MgTi4SnC2 (P-6m2)
functional: DFT-r2SCAN
real part of the dielectric function at 633 nm: -0.02
imaginary part of the dielectric constant at a wavelength of 633 nm: 17

Mn₂Hg₅ (P4/mbm)
functional: DFT-r2SCAN
real part of the dielectric function at 633 nm: -13
imaginary part of the dielectric constant at a wavelength of 633 nm: 28

SrMg₂InSi (I4mm)
functional: DFT-r2SCAN
real part of the dielectric function at 633 nm: 2.5
imaginary part of the dielectric constant at a wavelength of 633 nm: 24

Sr₃Pd₃Ga₈ (Immm)
functional: DFT-r2SCAN
real part of the dielectric function at 633 nm: -2.2
imaginary part of the dielectric constant at a wavelength of 633 nm: 24